Simulation summary

- LiMgPdSn-type TiFeCoSb: r2SCAN site magnetic moment (max.) 1.51 μB, magnetization 0.42 T, spin polarization ratio at the Fermi energy (absolute value) 99 %, energetic preference for ferromagnetism over the lowest-lying alternative ordering 95 meV per magnetic atom
- Sr2MgMn3Sb4 in C2: r2SCAN site magnetic moment (max.) 4.32 μB, magnetization 0.00 T, energetic preference for ferromagnetism over the lowest-lying alternative ordering -184 meV per magnetic atom
- SnMoF5 in C2/c: r²SCAN+U site magnetic moment (max.) 1.75 μB, magnetization 0.00 T, energetic preference for ferromagnetism over the lowest-lying alternative ordering -4 meV per magnetic atom
- Pb2CuGe2O7 in C2/c: r2SCAN (remark: the magnetic order is undecided) site magnetic moment (max.) 0.67 μB, magnetization 0.06 T
- Sr2CoRuO6 in P-1: r2SCAN site magnetic moment (max.) 2.80 μB, magnetization 0.00 T, energetic preference for ferromagnetism over the lowest-lying alternative ordering -88 meV per magnetic atom
- Zr2TcCo in Fm-3m: r2SCAN site magnetic moment (max.) 1.37 μB, magnetization 0.00 T, spin polarization ratio at the Fermi energy (absolute value) 0.0 %, energetic preference for ferromagnetism over the lowest-lying alternative ordering -62 meV per magnetic atom
- K2NiMnCl6 in P21/m: r²SCAN+U+rVV10 site magnetic moment (max.) 4.42 μB, magnetization 0.00 T, energetic preference for ferromagnetism over the lowest-lying alternative ordering -74 meV per magnetic atom
- GdBiTe in I4/mmm: r²SCAN+rVV10 site magnetic moment (max.) 7.08 μB, magnetization 0.00 T, spin polarization ratio at the Fermi energy (absolute value) 0.0 %, energetic preference for ferromagnetism over the lowest-lying alternative ordering -7 meV per magnetic atom
- Mn2Sb3O10 in C2/m: r²SCAN+rVV10 site magnetic moment (max.) 3.78 μB, magnetization 0.00 T, energetic preference for ferromagnetism over the lowest-lying alternative ordering -9 meV per magnetic atom
- Mg2VO3 in Cm: r2SCAN (remark: the magnetic order is undecided) site magnetic moment (max.) 2.15 μB, magnetization 0.20 T, energetic preference for ferromagnetism over the lowest-lying alternative ordering -259 meV per magnetic atom
- HfFe2Be in I4/mmm: r2SCAN site magnetic moment (max.) 2.22 μB, magnetization 0.00 T, spin polarization ratio at the Fermi energy (absolute value) 0.0 %, energetic preference for ferromagnetism over the lowest-lying alternative ordering -12 meV per magnetic atom
- MnNi3H2 in P4/mmm: r2SCAN site magnetic moment (max.) 3.33 μB, magnetization 1.20 T, spin polarization ratio at the Fermi energy (absolute value) 16 %, energetic preference for ferromagnetism over the lowest-lying alternative ordering 49.5 meV per magnetic atom